[PBEsol+DMFT at 600 K] CrTe₃Tl₃ (space group P6₃/m, No. 176), double counting: following, kelvin: 600: relative DMFT spectral weight of the magnetic ions at the poorer gap edge (taken as 0 for no gap or a gap set by a wide band) = 12 %